Computed values

RbV3O6(SeO3)2 (P63) was studied in r²SCAN, where its total-energy difference E(nonpolar reference) − E(polar) equals 522 meV per atom.